Sr2FeTcO6 [C2/m] by r²SCAN → net magnetic moment μ 0.1 μB/atom
Rh2MgGe [#139] by r²SCAN → net magnetic moment μ 0.0 μB/atom
Y2Co3Al [P63/mmc] by r²SCAN → net magnetic moment μ 0.7 μB/atom
CaMn2Bi2 [P-3m1] by r²SCAN → net magnetic moment μ 0.0 μB/atom
Fe3Na4O7 [#5] by r2SCAN+U (remark: the magnetic order is undecided) → net magnetic moment μ 0.0 μB/atom
ThCa2Te4 [#12] by r2SCAN+rVV10 → net magnetic moment μ 0.0 μB/atom
TiNb2S6 [Cm] by optB86b-vdW (remark: the magnetic order is undecided) → net magnetic moment μ 0.2 μB/atom
delafossite AgLuO2 by r2SCANh → net magnetic moment μ 0.0 μB/atom
AlKTe2 [#119] by r²SCAN → net magnetic moment μ 0.0 μB/atom
Be3Cl2F4 [#15] by r²SCAN → net magnetic moment μ 0.0 μB/atom
Tl2GeTe3 [#12] by HSEsol → net magnetic moment μ 0.0 μB/atom
Ni2Ta4N [#227] by r²SCAN → net magnetic moment μ 0.0 μB/atom
HgMnO3 [R-3c] by r²SCAN → net magnetic moment μ 0.0 μB/atom
TlPd3 [#221] by r²SCAN → net magnetic moment μ 0.0 μB/atom
CuCs2Sb [#84] by r²SCAN → net magnetic moment μ 0.0 μB/atom
SnBa3O [#74] by GGA-PBE → net magnetic moment μ 0.0 μB/atom
Ti2Th2Sb2O3 [#139] by r²SCAN (remark: the magnetic order is undecided) → net magnetic moment μ 0.0 μB/atom
Y3Si2O6Cl5 [#12] by r²SCAN → net magnetic moment μ 0.0 μB/atom
Pb3As2O8 [#8] by GGA-PBE → net magnetic moment μ 0.0 μB/atom
MnMg2PCl3 [#156] by r²SCAN → net magnetic moment μ 0.0 μB/atom
Cu2Pb7O8Br2 [#8] by r2SCAN+rVV10 → net magnetic moment μ 0.0 μB/atom
HfNa2F6 [#146] by HSE06 → net magnetic moment μ 0.0 μB/atom
Al2Na [#227] by r²SCAN → net magnetic moment μ 0.0 μB/atom
MnMg2PBr3 [#25] by r²SCAN → net magnetic moment μ 0.0 μB/atom
FeMn2O3F [#166] by r2SCAN+U → net magnetic moment μ 0.7 μB/atom
Sn3S13 [P21/m] by r2SCAN+rVV10 → net magnetic moment μ 0.0 μB/atom
GeAs4Te7 [#164] by vdW-DF-cx → net magnetic moment μ 0.0 μB/atom
Eu3HSCl5 [#8] by r2SCAN+rVV10 → net magnetic moment μ 2.1 μB/atom
MnPb2I6 [#166] by r2SCAN+rVV10 → net magnetic moment μ 0.6 μB/atom
AgRbCsF6 [#119] by r²SCAN (remark: the magnetic order is undecided) → net magnetic moment μ 0.0 μB/atom
LaZnNS [Cmc21] by r2SCAN+rVV10 → net magnetic moment μ 0.0 μB/atom
Cu5ScSe4 [I-4] by r2SCAN+rVV10 → net magnetic moment μ 0.0 μB/atom